{"compound": "rhombohedral GaAlNP", "space_group": "R3m", "method": "r2SCAN meta-GGA", "formation energy [eV per atom]": -0.6}
{"compound": "trigonal WHf3Se5Te3", "space_group": "P3m1", "method": "rVV10", "formation energy [eV per atom]": -0.7}
{"compound": "monoclinic BiSbS3", "space_group": "C2/m", "method": "DFT-LDA", "remark": "doubtful: it includes the strain energy of another functional's geometry", "formation energy [eV per atom]": -0.3}
{"compound": "rhombohedral WMoCrN3", "space_group": "R32", "method": "BLYP", "remark": "doubtful: it includes the strain energy of another functional's geometry", "formation energy [eV per atom]": -0.4}
{"compound": "trigonal Hf5MoC4", "space_group": "P-3m1", "method": "DFT (PBEsol)", "formation energy [eV per atom]": -0.6}
{"compound": "TaWPt2Te8", "space_group": "P2/m", "method": "DFT (PBEsol)", "formation energy [eV per atom]": -0.1}
{"compound": "rhombohedral Mg2Cd2TeSe3", "space_group": "R3m", "method": "DFT (PBE)", "formation energy [eV per atom]": -0.9}
{"compound": "SnSi2C3", "space_group": "Cmc21", "method": "DFT (PBEsol)", "formation energy [eV per atom]": 0.1}